DFT results

Calculations on Sb on Y's site in cubic Y2O3 [Ia-3] (charge +1, spin 1/2, on the Y site with 6 O at a mean 2.28 Å, about C3 symmetry, nucleus: Y with 6 O at 2.27 to 2.31 Å, 5.3 Å from the atom with the most spin, mean of 3 alike) with r2SCAN on HSE06 geometries (remark: this charge is never the stable one; the isotropic part lacks core polarization) yield a ⁸⁹Y isotropic hyperfine coupling constant of -1.56 MHz and an anisotropic ⁸⁹Y hyperfine parameter b (A∥ = a + 2b) of -0.05 MHz.
With PBEsol on HSE06 geometries, we obtain for Y on Hf's site next to interstitial H in monoclinic HfO2 [P21/c] (charge -1, spin 1/2, about C1 symmetry, nucleus: Y with 7 O at 2.15 to 2.35 Å and 1 H at 2.73 Å, part of the defect, 4.23 Å from the atom with the most spin) (remark: hardly checked against measurements for such a metal; this charge is never the stable one; the isotropic part lacks core polarization) a ⁸⁹Y isotropic hyperfine coupling constant of 0.06 MHz and an anisotropic ⁸⁹Y hyperfine parameter b (A∥ = a + 2b) of -0.04 MHz.